First-principles data

formula  space group  case  functional  result
SnSiO4  F-43m  -  G0W0+BSE  ground-state direct-exciton binding energy 1.818 eV; E_X (lowest bright state) 5.960 eV; 589 nm refractive index with excitonic contributions included 1.440
Na2CaBe2F8  R-3m  -  HSE06+BSE  ground-state direct-exciton binding energy 1.880 eV; E_X (lowest bright state) 7.623 eV; 589 nm refractive index with excitonic contributions included 1.447
trigonal RbAlSe2O8  P-3m1, No. 164  16 GPa  HSE06+BSE  ground-state direct-exciton binding energy 1.354 eV; E_X (lowest bright state) 4.369 eV; 589 nm refractive index with excitonic contributions included 1.762
nitronium nitrate (N2O5)  P63/mmc  -  HSE06+BSE  ground-state direct-exciton binding energy 1.779 eV